DFT results

With vdW-DF2, we obtain for the Co(CO)3(NO) adsorption complex on clean Cu(111) (1.14 intact molecules per nm²) a shortest bond from adsorbate N to surface Cu of 2.04 Å.